Calculated properties

When cubic NbIn31P32 (space group P-43m, no. 215) is calculated with r²SCAN, the ΔH_f is -0.4 eV atom⁻¹.
We ran PBEsol on cubic LiPdAl2 (space group Fm-3m, no. 225) and found that its ΔH_f is -0.6 eV atom⁻¹.
When trigonal RbK3(TeO3)2 (space group P-3, no. 147) is calculated with r²SCAN+rVV10, the ΔH_f is -1.7 eV atom⁻¹.
When TaMnGe (space group P-62m) is calculated with r²SCAN, the ΔH_f is -0.3 eV atom⁻¹.
When tetragonal Ag4Sn (space group I4/m, no. 87) is calculated with r²SCAN, the ΔH_f is 0.0 eV atom⁻¹.
When orthorhombic Hf4SiC2 (space group Cmcm, no. 63) is calculated with r²SCAN, the ΔH_f is -0.9 eV atom⁻¹.
When LuScRu2 (space group Fm-3m) is calculated with PBEsol, the ΔH_f is -0.4 eV atom⁻¹.
When cadmium gallium oxide spinel is calculated with r²SCAN, the ΔH_f is -1.9 eV atom⁻¹. Experimentally, CdGa2O4 (Fd-3m) has a formation enthalpy of -1355 kJ/mol, or -2.0064 eV/atom (298 K).
We ran r²SCAN on monoclinic AuAsO4 (space group C2/c, no. 15) and found that its ΔH_f is -0.8 eV atom⁻¹.
We ran HSE06 on tetragonal CrGeSbO6 (space group P42nm, no. 102) and found that its ΔH_f is -1.8 eV atom⁻¹.
When K4ZnAs2 (space group R-3m) is calculated with HSE06+D3, the ΔH_f is -0.5 eV atom⁻¹.
We ran r²SCAN+U on rhombohedral CaCrTi(PO4)3 (space group R3c, no. 161) and found that its ΔH_f is -2.8 eV atom⁻¹.